Computed values

## CoNi3Pt2 [P3m1]
EAM (force field) results
second-order elastic constant C44: 58.89 GPa
ν_VRH: 0.352
polycrystalline longitudinal sound velocity: 4.322 km/s
transverse sound velocity vt of the polycrystalline aggregate: 2.067 km/s
Debye temperature derived from elastic moduli: 298.8 K

## YScZr [P3m1]
DFT-r2SCAN results
bulk resistivity × MFP, basal plane: 12.40 10⁻¹⁶ Ω m²
ρ × λ parallel to the c axis: 28.37 10⁻¹⁶ Ω m²

## NiCs2Br5 [I4mm]
SevenNet-l3i5 (machine-learned potential) results
bulk modulus: 11 GPa

## CuAgBaSi [R3m]
DFT-r2SCAN results
ρ(300 K): 25.7 μΩ·cm

## SnAg3F7 [Cm], at a pressure of 2 GPa
DFT-r2SCAN results
lowest zone-centre optic mode frequency (negative when imaginary): 46.66 cm-1
mean clamped-ion dielectric constant: 3.067
direction-averaged n(0): 1.751

## Pb3Mg3Se5Te [P3m1]
DFT-r2SCAN results
electron effective mass: 0.66 m_e

## Sr4As2BrI [R-3m]
DFT-r2SCAN results
computed minimum direct energy gap: 1.944 eV

## InGeCrF6 [P3]
DFT (LDA) results
remark: doubtful
mh* (harmonic average over directions): 6.312 m_e